| formula | system | method | remark | segregation energy from an interstitial site in bulk Ru (negative if bound) (most stable site) [eV] |
|---|---|---|---|---|
| C atom at the [1-210]-axis symmetric tilt grain boundary on the (20-21) plane of hcp Ru | one impurity atom per 0.72 nm² | r2SCAN | this method missed its lab check | -1.26 |